Formula  Symmetry  Theory  Result
AgI$_{2}$  P$\bar{1}$  r2SCAN+rVV10  nearest neighbours (Ag–I) 2.82 Å
Ni3P2S8  P-3m1  r2SCAN+rVV10  nearest neighbours (P–S) 1.92 Å; nearest neighbours (Ni–S) 2.21 Å
AlGaSe$_{3}$  Cmc2$_{1}$  r2SCAN+rVV10  nearest neighbours (Ga–Se) 2.35 Å; nearest neighbours (Al–Se) 2.51 Å
Bi$_{2}$Sr$_{2}$S$_{5}$  P$\bar{3}$m1  r2SCAN+rVV10  nearest neighbours (Bi–S) 2.74 Å; nearest neighbours (Sr–S) 2.96 Å
Hf$_{2}$Se$_{3}$S  P$\bar{3}$m1  r2SCAN+rVV10  nearest neighbours (Hf–S) 2.55 Å; nearest neighbours (Hf–Se) 2.66 Å
V$_{6}$MgO$_{15}$  Cm  r2SCAN meta-GGA  nearest neighbours (V–O) 1.56 Å; nearest neighbours (Mg–O) 1.95 Å
UBiSe$_{4}$  C2/m  r2SCAN+rVV10  nearest neighbours (U–Se) 2.72 Å; nearest neighbours (Bi–Se) 2.92 Å
MnAu4  I4/m  r2SCAN meta-GGA  nearest neighbours (Au–Au) 2.85 Å; nearest neighbours (Mn–Au) 2.86 Å
FeYF$_{6}$  C2/m  r2SCAN+U+rVV10  nearest neighbours (Fe–F) 1.91 Å; nearest neighbours (Y–F) 2.15 Å
ZrBi$_{6}$O$_{12}$  R$\bar{3}$  r2SCAN meta-GGA  nearest neighbours (Zr–O) 2.10 Å; nearest neighbours (Bi–O) 2.16 Å
InSc$_{2}$O  Cmcm  r2SCAN meta-GGA  nearest neighbours (Sc–O) 2.08 Å; nearest neighbours (Sc–In) 2.99 Å
Hf2Zr2C3  C2/m  r2SCAN meta-GGA  nearest neighbours (Zr–C) 2.26 Å; nearest neighbours (Hf–C) 2.27 Å